A F_O-P_Si pair in α-quartz silica [P3₂21, trigonal] (charge -2, atom: P with 2 O at 1.67 Å and 1 Si at 2.44 Å, part of the defect) was studied in HSE06 ΔSCF on r2SCAN geometries (remark: such values missed their lab check, which had only other elements), where its ΔEB(P 2p) relative to P_Si (q = +1) equals -7.38 eV.

The Sb_In defect in indium phosphide (charge 0, atom: P with 3 In at 2.57 Å and 1 Sb at 2.65 Å, 2.7 Å from the defect) was studied in r2SCAN ΔSCF (remark: such values missed their lab check, which had only other elements; one k-point can split like atoms by about 0.3 eV), where its P 2p core-electron binding energy shift (ΔCEBE) relative to the pristine lattice equals -0.08 eV, its initial-state component of the phosphorus 2p XPS chemical shift, referenced to the defect-free host equals 0.19 eV and its final-state relaxation contribution to the P 2p BE shift from the perfect-lattice value equals -0.27 eV.